- fluorite cadmium fluoride (110) surface (Fm-3m, #225), 9.7 Å thick: DFT-PBE electron affinity 4.6 eV [experiment: CdF2 (fluorite, Fm-3m): electron affinity 4 eV (single crystal, photoemission yield)]
- NaBeAs (11-20) surface (P63/mmc, #194), 3.8 Å thick: DFT-PBE electron affinity 2.3 eV